Computed values

When PbBiVO5 [P-1] is calculated with r2SCAN meta-GGA, the formation energy is -1.95 eV per atom.